Mg2Rh, (110) surface slab, ≈11 Å thick, Mg → Ti substitution at the outermost Mg sites by DFT (r2SCAN) => E_vac − EF 4.35 eV
orthorhombic MgZn2SSe2 in Imm2 by r2SCAN+D3(BJ)-ATM => atomic volume 22.5 A^3/atom
2H-cuprous aluminate in P63/mmc, (10-10) surface, thickness t = 4.9 Å by r2SCAN+D3(BJ) => E_surf 1.33 J m-2
Fe3Pt2, (001) surface slab, ~9 Å thick ({100} of the parent cubic lattice), outermost Fe replaced by Mn by MVS (remark: doubtful) => E_vac − EF 4.18 eV